DFT (PBEsol) predicts that InGaPAs (space group R3m) has a cell volume per atom of 24 Å³ per atom. RPBE gives Co2PbCO (space group Fmmm) a computed bandgap of 0.0 eV.